Computed values

Compound & Symmetry & Method & ΔE$_{f}$ [eV per atom] \\
\hline
InAl$_{3}$As$_{2}$Sb$_{2}$ & No. 160 & optB88-vdW & -0.31 \\
BeZn$_{4}$S$_{5}$ & No. 119 & r2SCAN+rVV10 & -1.06 \\
Ga$_{4}$NSb$_{2}$As & No. 121 & PET-OMat-S (machine-learned potential) & -0.08 \\
Hf$_{2}$CrIn & No. 123 & rev-vdW-DF2 & -0.08 \\